Computed values

the activated complex through which TaBr5 and SiH(CH3)3 exchange ligands in the gas phase to form TaHBr4 and SiBr(CH3)3 (along the singlet reaction coordinate) was studied in ωB97X-D3(BJ), where its Ta-Br distance (breaking bond) equals 2.64 Å, its Ta-Br Mayer bond order (breaking bond) equals 0.64, its Si-H distance (breaking bond) equals 1.80 Å, its Si-H Mayer bond order (breaking bond) equals 0.29, its Ta-H distance (forming bond) equals 1.80 Å and its Ta-H Mayer bond order (forming bond) equals 0.59.